B2 TiRu, [111] axis strained uniaxially by -0.5% by DFT-r2SCAN -> reflectance at 589 nm 59.49 %, refractive index n (λ = 589 nm) 5.704, optical extinction coefficient at a wavelength of 589 nm 3.374, refractive index n (λ = 193 nm) 0.848, optical extinction coefficient at a wavelength of 193 nm 2.874
BaMg2LaFe (P4/mmm) by BEEF-vdW -> density of electronic states g(E) within roughly 0.2 eV on either side of the Fermi level 0.981 states/eV per atom
SrPbCu4O6 (C2/m), -3% uniaxial strain along [100] by GAM -> mean atomic volume 14.4 Å^3/atom
Ag3VS3Te (R3m) by DD-RSH-CAM -> calculated E_gap 2.03 eV
Zn2SiAs3 (Cm) by MACE-MPA-0 (machine-learned potential) -> B_0 53 GPa
BaPbSn2O6 (Pmm2, #25) by DFT-r2SCAN -> mean atomic volume 14.0 Å^3/atom
TiSn3O8 (Immm, #71), +2% equibiaxial strain in (001) by DFT-HSE06 -> maximum first-shell bond length around titanium 2.045 Å, ε_⊥ (normal to the (001) plane) -0.767 %
Ne (P63/mmc) by SOGGA (remark: doubtful) -> harmonic mean of the directional hole effective masses 6.165 m_e
Sb3NbO7 (C2221) by MN12-SX -> calculated E_gap 2.09 eV
Mn3Pt5 (P2/m, #10), -1% equibiaxial strain in (001) by DFT-PBEsol -> unit-cell parameter a 5.371 Å, length of lattice vector b 3.819 Å, unit cell dimension c 5.481 Å, density 16.84 g/cm^3, mean nearest-neighbour distance 2.651 Å, min. Mn–1NN distance 2.625 Å
YS2 (P21/c, #14) by DFT-PBEsol -> unit-cell parameter a 7.819 Å, length of lattice vector b 3.840 Å, unit cell dimension c 7.718 Å, density 4.386 g/cm^3, mean nearest-neighbour distance 2.548 Å, conventional-cell β 90.03 °; vs lab value: YS2 (phase not stated): density = 4.25 g/cm³
Sr2LuBiO6 (C2/m, #12), (010) in-plane biaxial strain of +1.6%, no out-of-plane cell relaxation by DFT-PBEsol -> strain energy 6.688 meV/atom, ⟨σ_∥⟩ (tension positive) 4.802 GPa
Sc2Se3 (Pnma, #62) by DFT-r2SCAN -> optical absorption threshold at 10 per micron 1.730 eV, reflectance at 589 nm 35.63 %, refractive index n (λ = 589 nm) 3.847, optical extinction coefficient at a wavelength of 589 nm 0.642, refractive index n (λ = 193 nm) 1.379, optical extinction coefficient at a wavelength of 193 nm 1.693
CdZr3O (Cmcm, #63) by DFT-r2SCAN -> density of electronic states g(E) within roughly 0.2 eV on either side of the Fermi level 0.561 states/eV per atom, G_Hill 70.10 GPa, isotropic Young's modulus in the Voigt–Reuss–Hill (VRH) scheme 178.4 GPa, ν_VRH 0.273, longitudinal wave velocity of the polycrystalline aggregate 5.533 km/s, transverse sound velocity v_t of the polycrystalline aggregate 3.093 km/s
Mg5Ag6Pb (Immm, #71) by DFT-PBEsol -> calculated E_gap 0.00 eV
Ga2AlP3 (Cm, #8), +1% equibiaxial strain in (010) by DFT-PBEsol -> mean atomic volume 20.5 Å^3/atom